Al2InP3 (Cc, #9); r2SCAN; volume: 22 Å3/atom
Bi3Sr3BaLiO12 (R-3m, #166); MACE-MPA-0+D3(BJ) (machine-learned potential); volume: 15 Å3/atom